{"compound": "low-density amorphous InGaZnO4 (5.53 g/cm³)", "system": "O atom (bonded to 1 In and 2 Ga; 2.90 Å from the defect) at an O vacancy holding one H (charge -1; as H on metal; the missing O was bonded to 2 In and 1 Zn; nearest metals Zn at 1.7 Å, In at 1.7 Å, In at 2.3 Å, Zn at 3.2 Å and In at 3.3 Å)", "method": "LAK on r2SCAN geometries", "remark": "such values missed their lab check; a learned potential made the glass; metals trap two of the electrons, and in HSE06 such forms are almost never as stable as charge +1", "electric quadrupole coupling constant C_Q of the O-17 nucleus [MHz]": 3.83}
{"compound": "glassy SiO2 of low density", "system": "one CO molecule, lowest-energy interstitial site of one cell, centre 3.02 Å from the nearest pristine host atom, shortest contact with the host C···O 3.00 Å", "method": "r2SCAN+rVV10", "remark": "not checked against measurements; the glass is a bond-switching model", "incorporation energy relative to the isolated gas species (negative if bound) [eV]": -0.29, "ZPE correction to the solution energy [eV]": 0.03}
{"compound": "gas-phase abstraction reaction of Cl atoms with GeH4 to give GeH3 and HCl", "method": "ωB97X-D3(BJ)", "reaction entropy ΔSr (298 K, 1 bar) [J/(mol K)]": 34.2, "change in zero-point energy on reaction [kJ mol⁻¹]": -7.5}
{"compound": "bare Ru(0001) surface relative to amorphous SiO2 with 4.1 OH nm⁻²", "system": "initial uptake of tricarbonyl(trimethylenemethane)ruthenium after the inhibitor thiophene (100 Pa; a full layer wherever it stays), 10 Pa precursor partial pressure", "method": "transition-state theory on optB88-vdW//r2SCAN+rVV10 (no better than guessing on published processes)", "remark": "r2SCAN+rVV10 missed its lab check on sticking probabilities; first steps on ideal surfaces, not a film's selectivity; one patch of a glass that a learned potential made; the reference surface relaxed to a lower form; the slab has a lower form; this approach missed its lab check on selectivity; uptake on Ru(0001) may be too high", "log10 of the Ru(0001)/SiO2 uptake rate ratio at 150 °C": 0.8}